[rev-vdW-DF2] α-cristobalite SiO₂(101) with a single-silanol density of 4.9 nm⁻², band of the O-H stretch of weakly hydrogen-bonded OH bonded to Si (the lower in wavenumber of 2 such; 3 modes per cell) at the reacting site before the step O-H* + Hf(OMe)4 → O-Hf(OMe)3* + MeOH, slab model with a cell area of 1.6 nm²: mean length of the stretching bonds = 0.981 Å